compound, space group, system, functional, remark, density of states within about 0.4 eV of the Fermi level [states/eV per atom]
AuPd, R-3m, "neutral Au vacancy, 32-atom supercell under +0.75% (0001) biaxial strain ({111} of the parent cubic lattice)", PBEsol, "doubtful: the average over energy may be far from the value at the Fermi level itself, and can even change the other way", 0.719